Simulation summary

r2SCAN run on monoclinic Ni5O4(AsO4)2 (C2/m), (110) face, top layer a half layer of Ni, then O finished: workfunction = 6.4 eV
r2SCAN run on D023-ZrGa3, (101) face, top layer Ga, then Ga and Zr finished: workfunction = 4.2 eV
r2SCAN run on orthorhombic Ba8Pt5 (Amm2), (031) face, top layer a half layer of Ba, then Pt and Ba finished: workfunction = 2.3 eV
r2SCAN run on hexagonal TiPdAl (P63/mmc), (10-10) face, top layer PdAl, then 2 Ti finished: workfunction = 4.8 eV
r2SCAN run on tetragonal Y3ZnAl2 (P4/mmm), (100) face, top layer ZnAl2, then 3 Y finished: workfunction = 4.2 eV
r2SCAN run on tetragonal ScCuAu (I4mm), (001) face, top layer Sc, then Au finished: workfunction = 3.4 eV
r2SCAN run on tetragonal Ca2Cu6P5 (I4/mmm), (001) face, top layer a half layer of P, then Ca finished: workfunction = 3.9 eV
r2SCAN run on tetragonal SrAgAl6 (P4/mmm), (102) face, top layer Al, then Al and Al finished: workfunction = 4.2 eV